Calculated properties

alpha-cristobalite SiO2 (101) surface carrying 4.9 × 10¹⁴ single silanols/cm², band of the Si-O stretch of OH bonded to Si (mixed with the motion of the slab's own bonds; the higher in wavenumber of 2 such; 2 modes per cell) at the reacting site after the step O-Hf(C5H5)(OH)2* + H2O → O-Hf(OH)3* + CpH (earlier: HfCp(NMe2)3 binds at O-H and loses NMe2 as HNMe2, then H2O replaces the grafted group's NMe2 with OH, releasing HNMe2 (twice)), simulation cell of 1.6 nm² | PBEsol (remark: not checked against measurements; the product may have lower forms) | IR intensity per cell from the dynamic dipole normal to the surface 65 km/mol
zinc blende ZnSe in F-43m, Ge replacing Zn, charge 0, atom: Se with 3 Zn at 2.44 Å and 1 Ge at 2.67 Å, 2.7 Å from the defect | PBEsol ΔSCF on r²SCAN geometries (remark: such values missed their lab check, which had only other elements) | binding-energy shift of the Se 3d photoemission peak from its position in the defect-free material -0.29 eV
Co-for-Si substitution at the (101) twin boundary of MnP-structure NiSi, 0.99 solute atoms/nm² | PBEsol (remark: not checked against measurements; a lower structure may exist) | E_seg at the most stable site vs. the same site type in bulk NiSi (negative if bound) -0.27 eV
gaseous SnF2Br, name: bromodifluorotin | binary-encounter-Bethe (BEB) theory on Hartree-Fock orbitals with an ωB97M-V threshold (remark: this method missed its lab check) | total electron-impact ionization cross section at the peak 8.41 Å²
amorphous In-Ga-Zn oxide (In:Ga:Zn = 2:3:1), Ga atom (bonded to 4 O; to 5 O without the defect; 3.06 Å from the defect) at interstitial H (charge -1; as a hydroxyl; nearest metals Ga at 2.3 Å, Zn at 2.5 Å, In at 2.6 Å, Ga at 3.1 Å and In at 3.1 Å) | r2SCAN (remark: not checked against measurements; a learned potential made the glass; metals trap two of the electrons, and in HSE06 such forms are almost never as stable as charge +1; includes a lasting rearrangement of the glass; without the cell's charged background, about 0.2 eV higher per unit of positive charge; with the core hole its sign may differ) | Ga 1s XPS binding energy shift (initial-state approximation) referenced to the mean of all Ga sites in the defect-free film -0.09 eV | ΔEB(Ga 1s, initial state) with respect to the same site in the defect-free cell -0.25 eV
corundum (alumina), Mn replacing Al, charge 0, spin 2, about C1 symmetry, nucleus: Al with 6 O at 1.85 to 1.97 Å, 2.81 Å from the atom with the most spin | PBEsol on HSE06 geometries | N↑ − N↓ in the atom's Voronoi cell 0.003 electrons
beta-gallium oxide in C2/m, S–S complex (S_{O}–S_{O}), lowest-energy configuration for each charge state | DD-r²SCAN (remark: the pair may not be bound; not checked against measurements) | lowest eigenvalue of the elastic dipole tensor in charge state 0 (positive for lattice expansion) 20.7 eV | intermediate eigenvalue of the elastic dipole tensor in charge state 0 (positive for lattice expansion) 27.0 eV | highest principal component of the elastic dipole tensor, P_max (charge state 0, positive for expansion of the host) 38.3 eV
fluorinated (-111) surface of monoclinic HfO2 with 18.3 F atoms per nm², reaction Hf* + 4 F* + 4 Htfac(g) → Hf vacancy + Hf(tfac)4(g) + 4 HF(g) (tfac = trifluoroacetylacetonate) at a top Hf atom (originally bonded to 6 F; already out on the surface, 6.3 Å from its lattice site), with surface reconstruction, 1.31 nm² surface cell | rev-vdW-DF2//r²SCAN+rVV10 (remark: r2SCAN+rVV10 missed its lab check on which materials etch; the surface has many rebuilt forms, and lower ones may exist; the surface is metastable, as it has a lower form) | total reaction energy per atom removed 2.09 eV